Simulation summary

[rev-vdW-DF2] bare α-Al2O3(0001), ordered monolayer of the thiol C6H5F9S (R-SH → RS* + H*, R = 1H,1H,2H,2H-perfluorohexyl, H* on a surface anion) (remark: not checked against measurements; a small difference, which magnifies errors): ΔE per added molecule (2.04 → 2.56 molecules/nm², ΔE < 0 favorable) = -1.8 eV, ΔE per added molecule (2.56 → 3.41 molecules/nm², ΔE < 0 favorable) = -1.2 eV
[rev-vdW-DF2//r2SCAN+rVV10] bare W(110), inhibitor layer of methanesulfonic acid (bound by MeSO3H → CH3SO3* + ½ H2), 1.48 nm² cell (remark: r2SCAN+rVV10 missed its lab check on layers' densities and losses): differential reaction energy per molecule between coverages of 4 and 4.7 nm⁻² = -2.08 eV, differential reaction energy per molecule between coverages of 4.7 and 5.4 nm⁻² = -1.61 eV, differential reaction energy per molecule between coverages of 5.4 and 6.1 nm⁻² = -0.38 eV, differential reaction energy per molecule between coverages of 6.1 and 6.7 nm⁻² = 1.64 eV